[r2SCAN+rVV10] a-SiO2, one CO2 molecule, at the transition state in the bottleneck of one simulation cell, within a ring of 9 Si and 9 O, centered 2.4 Å from the nearest atom of the unperturbed glass, shortest contact C···O 2.53 Å (remark: a learned potential made the glass): Bader charge of the molecule = -0.02 e, longest bond length in the molecule = 1.169 Å, largest displacement of an atom of the glass = 0.22 Å, strain energy of the glass = 0.08 eV